First-principles data

With r²SCAN+rVV10, we obtain for ordered Cd0.75Hg0.25S in Pm-3m (remark: doubtful: the cell and its end members may not have kept one structure) an energy of mixing from CdS and HgS in the Fm-3m structure of 5.465 meV/atom.